Simulation summary

According to HSE06-D3//r²SCAN+rVV10, aniline adsorbed on α-cristobalite SiO2(101) with 4.9 Si-H per nm² (coverage 0.61 per nm², intact) (remark: not checked against measurements) has an energy of adsorption, negative when adsorption is favorable of -0.55 eV.
At the ωB97M-V//r²SCAN+rVV10 level, Ta(NtBu)(NEt2)3 adsorbed on Si(111), with one CH3 on each top Si atom (coverage 0.65 per nm², intact) (remark: not checked against measurements) shows an energy of adsorption, negative when adsorption is favorable of -0.94 eV.
According to optB88-vdW//rev-vdW-DF2, SiH3CH3 adsorbed on Si-terminated NbSi2(10-12) precovered with 7.8 CH3O per nm² (1.53 nm² cell) (remark: the same calculation in rev-vdW-DF2 missed its lab check on clean surfaces; the surface itself rearranges; an adsorbed state may be short-lived) has an Ead (negative = bound) of -0.35 eV.
At the rev-vdW-DF2 level, atomic Cl adsorbed on Co/Si-terminated CoSi(100) precovered with 1.9 (EtCp) per nm² (1.56 nm² cell) (remark: this method missed its lab check on clean surfaces) shows an Ead (negative = bound) of -3.57 eV.